Computed values

When Nb5Te8 in C2/m, #12 is calculated with r2SCAN+rVV10, the enthalpy of formation is -0.5 eV/atom.

When ZrScSb(001) in P4/nmm, #129 is calculated with r2SCAN, the WF is 2.8 eV.

When FeVTe2 in Pmna is calculated with r2SCAN+rVV10 (remark: the magnetic order is undecided), the total magnetic moment per atom is 0.0 μB per atom.

We ran r2SCAN+rVV10 on ScTaGe in P4/nmm and found that its largest atom-resolved magnetic moment is 0.25 μ_B, its μ0M is 0.12 T, its magnitude of the spin polarisation P at the Fermi energy is 23 % and its E(lowest non-FM order) − E(FM) is 7 meV per magnetic atom.

When MgLa2Si2 in P4/mbm, #127 (temperature: 1200) is calculated with PET-MAD, by classical dynamics at 300 K, the linear thermal expansion coefficient at room temperature from molecular dynamics with a universal interatomic potential is 9.8 10⁻⁶/K.

When RhU2Ge2 in C2/m, #12 is calculated with r2SCAN, the bulk modulus B0 is 94 GPa.

When VNbO5 in Pnma, #62 is calculated with r2SCAN, the elastic shear modulus is 43 GPa and the Young's modulus E is 115 GPa.

We ran r2SCAN+rVV10 on GaBiTeO6 in P312, #149 and found that its enthalpy of formation is -1.6 eV/atom.

We ran a fit to the RPA's screening (on r2SCAN's bands) on Mg2Si in Fm-3m, #225 and found that its inverse screening length is 1.13 Å⁻¹.

We ran r2SCAN+rVV10 on the (332) surface of Zr2Si in I4/mcm and found that its WF is 4.0 eV.

We ran r2SCAN+rVV10 on the (110) surface of MgZn3Te4 in I-42m and found that its semilocal EA is 3.57 eV and its semilocal ionization energy is 5.58 eV.

We ran r2SCAN on Ni2O5P(112) in I4_1/amd, #141 and found that its WF is 7.1 eV.

We ran r2SCAN+rVV10 on Sn2Bi2S5 in P-3m1, #164 and found that its elastic shear modulus is 24 GPa and its Young's modulus E is 61 GPa.

When TiBi2O5 in Cmc2_1, #36 is calculated with r2SCAN, the mass density is 7.31 g cm⁻³, the energy relative to competing phases is 14 meV/atom and the E_coh is 5.00 eV/atom.

We ran r2SCAN on hexagonal GaYO3 in P6_3cm, #185 and found that its computed VBM–CBM gap is 3.6 eV.

We ran r2SCAN+rVV10 on Sn3Zr5(10-10) in P6_3/mcm, #193 and found that its surface energy σ is 1.8 J m⁻².